| Compound | System | Functional | Remark | O–Si bond length [Å] | O–B bond length to the adsorbate [Å] |
|---|---|---|---|---|---|
| amorphous SiO₂ bearing 4.1 OH groups per square nanometer | surface O atom (bonded to Si, and to B of the adsorbate; 0.5 Å below the adsorbate-free surface's top heavy atom; one of 2 alike) beside the adsorbed product of the step O-H* + O-B(OH)2* → (O)2B(OH)* + H2O (earlier: BCl3 binds at O-H and loses Cl as HCl, then H2O replaces the grafted group's Cl with OH, releasing HCl (twice)), areal coverage of 0.69 per square nanometer | r²SCAN+rVV10 | one small patch, and a learned potential made the glass; the surface is metastable, as it has a lower form; the product may have lower forms | 1.62 | 1.37 |